Calculated properties

crystal  symmetry  case  theory  remark  result
MgZnSc4Se8  F-43m, cubic  -3% (001) biaxial strain  MACE-MPA-0 (machine-learned potential)  -  energy relative to the unstrained cell 9.579 meV/atom; mean in-plane stress, positive in tension -2.084 GPa
InCuO  Pma2  -  PBE  without LO-TO splitting  highest zone-center phonon frequency 590 cm⁻¹